Task: estimate the DFT-r2SCAN result for Ca3Cu2Al2O5S2 (space group I4/mmm, No. 139).
Answer: density ρ 4.21 g/cm^3, E_hull (compound itself excluded from the hull) 23 meV per atom and cohesive energy of the solid 5.46 eV per atom

Task: estimate the DFT-r2SCAN result for WMoSeS3 (space group Pnma, No. 62).
Answer: density ρ 6.36 g/cm^3, E_hull (compound itself excluded from the hull) 8 meV per atom and cohesive energy of the solid 5.04 eV per atom

Q: What does DFT-r2SCAN give for TiCu3 (space group P6_3/mmc, No. 194)?
A: The density ρ is 7.77 g/cm^3, the E_hull (compound itself excluded from the hull) is 176 meV per atom, the cohesive energy of the solid is 4.02 eV per atom and the density of states at the Fermi level is 0.38 per eV per atom.

Q: What does r2SCAN+U give for Ba2NiNbO6 (space group P6_3mc, No. 186)?
A: The density ρ is 6.49 g/cm^3 and the E_hull (compound itself excluded from the hull) is 35 meV per atom.

Task: estimate the r2SCAN+rVV10 result for MgAl3C2N (space group P6_3/mmc, No. 194).
Answer: density ρ 3.10 g/cm^3, E_hull (compound itself excluded from the hull) 72 meV per atom and cohesive energy of the solid 5.30 eV per atom

Task: estimate the DFT-r2SCAN result for PrRh4B4 (space group P42/nmc).
Answer: density ρ 9.18 g/cm^3, E_hull (compound itself excluded from the hull) 60 meV per atom and density of states at the Fermi level 0.52 per eV per atom

Task: estimate the DFT-r2SCAN result for V16Si16As15Te (space group P4mm, No. 99).
Answer: density ρ 6.04 g/cm^3, E_hull (compound itself excluded from the hull) 35 meV per atom, cohesive energy of the solid 4.49 eV per atom and density of states at the Fermi level 0.19 per eV per atom

Q: What does r2SCAN+rVV10 give for Ga3AlSe6 (space group C2/m)?
A: The density ρ is 4.82 g/cm^3 and the cohesive energy of the solid is 3.61 eV per atom.